| formula | system | method | shortest Co–C bond distance to the departing ligand in the reactant [Å] | longest Co–C distance to the leaving group in the reactant [Å] | Σ(Wiberg-Mayer bond orders) to the leaving ligand | q_Bader(LG), reactant (LG = leaving group) [e] | De to unrelaxed fragments [kJ/mol] |
|---|---|---|---|---|---|---|---|
| the gas-phase reaction Co(MeCp)(cod) → Co(MeCp) + cod | cod: 1,5-cyclooctadiene | PBE0-D3(BJ) | 1.994 | 2.003 | 1.91 | -0.33 | 391 |
| the gas-phase reaction CoCp(chd) → CoCp + chd | chd: 1,3-cyclohexadiene | PBE0-D3(BJ) | 1.953 | 2.000 | 1.81 | -0.34 | 424 |
| the gas-phase reaction Co(C5Me5)2 → Co(C5Me5) + C5Me5 | - | PBE0-D3(BJ) | 2.060 | 2.127 | 1.17 | -0.36 | 407 |
| the gas-phase reaction Co(MeCp)(cod) → Co(cod) + MeCp | cod: 1,5-cyclooctadiene | PBE0-D3(BJ) | 2.053 | 2.092 | 1.13 | -0.30 | 413 |